With transition-state theory on optB88-vdW//r2SCAN+rVV10, we obtain for MoO2Cl2 adsorbed on a full inhibitor layer of (dimethylamino)trimethylsilane (bound by SiMe3(NMe2) → SiC5H14N* + ½ H2; 2.0 per nm²) on pristine Rh(111) (0.99 nm² cell) (remark: not checked against measurements; its electronic state is in doubt; r2SCAN+rVV10's magnetism here may be an artefact; with estimated vibrations) a Arrhenius activation energy of molecular desorption (400 °C) of 1.60 eV, a log10 of the rate constant of molecular desorption in s⁻¹ (250 °C) of 1.6, a log10 of the rate constant of molecular desorption in s⁻¹ (400 °C) of 5.1 and a log10 of the rate constant of molecular desorption in s⁻¹ (550 °C) of 7.3.
Calculations on tris(methylcyclopentadienyl)yttrium adsorbed on a full inhibitor layer of (dimethylamino)trimethylsilane (bound by SiMe3(NMe2) + H* → SiC3H9* + C2H7N; 2.5 per nm²), less one molecule per cell, on OH-terminated amorphous HfO2 (6.7 OH nm⁻²) (1.19 nm² cell) with transition-state theory on r2SCAN+rVV10 (remark: not checked against measurements; one patch of a glass that a learned potential made; with estimated vibrations) yield a Arrhenius activation energy of molecular desorption (250 °C) of 0.98 eV, a log10 of the prefactor of molecular desorption in s⁻¹ (250 °C) of 18.2, a log10 of the rate constant of molecular desorption in s⁻¹ (150 °C) of 6.5, a log10 of the rate constant of molecular desorption in s⁻¹ (250 °C) of 8.8 and a log10 of the rate constant of molecular desorption in s⁻¹ (350 °C) of 10.3.